DFT results

We ran HSE06+D3 on C16H4Cl4N4 in P-1 (at 2 GPa) and found that its lattice parameter along the a axis is 5.625 Å, its b lattice parameter is 6.123 Å, its lattice parameter c is 9.853 Å, its mass per unit volume is 2.021 g/cm^3, its average nearest-neighbor distance is 1.312 Å and its shortest H–neighbor distance in the first coordination shell is 1.079 Å.